First-principles data

At the DFT-r2SCAN level, Cu2Sc3Ti (P4mm) shows an interband imaginary permittivity ε″ at 0.5 eV of 53, an interband imaginary permittivity ε″ at 0.75 eV of 52, an interband imaginary permittivity ε″ at 1 eV of 37, an interband imaginary permittivity ε″ at 1.25 eV of 23, an interband imaginary permittivity ε″ at 1.5 eV of 19 and an interband imaginary permittivity ε″ at 2 eV of 14.
According to DFT-r2SCAN, CdCu2Zr (Fm-3m) has an interband imaginary permittivity ε″ at 0.5 eV of 23, an interband imaginary permittivity ε″ at 0.75 eV of 34, an interband imaginary permittivity ε″ at 1 eV of 30, an interband imaginary permittivity ε″ at 1.25 eV of 24, an interband imaginary permittivity ε″ at 1.5 eV of 19 and an interband imaginary permittivity ε″ at 2 eV of 9.6.
At the DFT-r2SCAN level, Au4InPdSr (I-4m2) shows an interband imaginary permittivity ε″ at 3 eV of 9.0 and an interband imaginary permittivity ε″ at 5 eV of 5.3.
According to DFT-r2SCAN, Al2La (P63/mmc) has an interband imaginary permittivity ε″ at 0.5 eV of 68, an interband imaginary permittivity ε″ at 0.75 eV of 49, an interband imaginary permittivity ε″ at 1 eV of 39, an interband imaginary permittivity ε″ at 1.25 eV of 36, an interband imaginary permittivity ε″ at 1.5 eV of 34 and an interband imaginary permittivity ε″ at 2 eV of 30.
At the DFT-r2SCAN level, La2NiP4Pt3 (P-4m2) shows an interband imaginary permittivity ε″ at 3 eV of 12 and an interband imaginary permittivity ε″ at 5 eV of 9.9.
According to DFT-r2SCAN, LaPdSiZn2 (Imm2) has an interband imaginary permittivity ε″ at 3 eV of 9.2 and an interband imaginary permittivity ε″ at 5 eV of 9.1.
According to DFT-r2SCAN, Au2PtIn (I-4m2) has an interband imaginary permittivity ε″ at 0.5 eV of 39, an interband imaginary permittivity ε″ at 0.75 eV of 33, an interband imaginary permittivity ε″ at 1 eV of 18, an interband imaginary permittivity ε″ at 1.25 eV of 13, an interband imaginary permittivity ε″ at 1.5 eV of 11 and an interband imaginary permittivity ε″ at 2 eV of 13.
At the DFT-r2SCAN level, Mg6ZnGa (Amm2) shows an interband imaginary permittivity ε″ at 3 eV of 4.3 and an interband imaginary permittivity ε″ at 5 eV of 0.79.
According to DFT-r2SCAN, InSc2Zn2 (P4/mbm) has an interband imaginary permittivity ε″ at 3 eV of 11 and an interband imaginary permittivity ε″ at 5 eV of 9.2.
At the DFT-r2SCAN level, Cu4LaNi (P-6m2) shows an interband imaginary permittivity ε″ at 3 eV of 10 and an interband imaginary permittivity ε″ at 5 eV of 6.7.
At the DFT-r2SCAN level, CHf5N4 (R-3m) shows an interband imaginary permittivity ε″ at 0.5 eV of 56, an interband imaginary permittivity ε″ at 0.75 eV of 14, an interband imaginary permittivity ε″ at 1 eV of 5.2, an interband imaginary permittivity ε″ at 1.25 eV of 2.7, an interband imaginary permittivity ε″ at 1.5 eV of 1.7 and an interband imaginary permittivity ε″ at 2 eV of 1.0.
At the DFT-r2SCAN level, Mg5Ga4Al4 (I4/m) shows an interband imaginary permittivity ε″ at 0.5 eV of 90, an interband imaginary permittivity ε″ at 0.75 eV of 65, an interband imaginary permittivity ε″ at 1 eV of 58, an interband imaginary permittivity ε″ at 1.25 eV of 51, an interband imaginary permittivity ε″ at 1.5 eV of 47 and an interband imaginary permittivity ε″ at 2 eV of 38.